First-principles data

| Compound | Theory | Shortest bond from adsorbate P to surface Rh [Å] |
|---|---|---|
| phosphorus adatom on the (100) surface of rhodium | rev-vdW-DF2 | 2.29 |